Computed values

Crystal; Symmetry; Method; Remark; Result
Ni₂SbTe₂; P6₃/mmc, no. 194; r2SCAN meta-GGA; -; bulk modulus 38 GPa
dinickel boride(211) slab; I4/mcm, no. 140; r2SCAN meta-GGA; -; adsorption energy of whole CH4 in r2SCAN -0.15 eV
LiBaAs; P6₃/mmc, no. 194; r2SCAN meta-GGA; -; magnetic moment 0.00 μB per atom
NaAcS₂; R3̄m, no. 166; r2SCAN+rVV10; -; computed band gap 3.07 eV
SbSeBr; P21/m; r2SCAN+D4; -; magnetic moment 0.00 μB per atom
Ag₃₀Cu₄Te₃I₃₂; P2, no. 3; r2SCAN+rVV10; the magnetic order is undecided; magnetic moment 0.00 μB per atom
LiCo2O4; Fd-3m; r2SCAN meta-GGA; -; "largest atomic moment 0.37 μB; magnetisation 0.19 T; size of the spin polarisation at Fermi level 100 %; lead of parallel spins over the best other order 12 meV per magnetic atom"
Na₃H₅Se₄O₁₆; P1̄, no. 2; DD-RSH-CAM with spin-orbit coupling; -; computed excess of the least direct gap over the band gap by DD-RSH-CAM 0.00 eV
NaSnP; P63mc; HSE06, on the structure from r2SCAN+rVV10; -; electronic permittivity in HSE06 8.97
CsSmP2S6; P21; r2SCAN meta-GGA; -; "density 3.30 g/cm³; energy above competing phases -32 meV/atom"
alpha-zinc orthovanadate; -; r2SCAN+U; -; "shear modulus 52 GPa; Young's modulus 138 GPa"
BaSrMg2Ta2N6; Amm2; r2SCAN meta-GGA; -; "density 6.94 g/cm³; energy above competing phases 15 meV/atom; cohesive energy 5.63 eV/atom"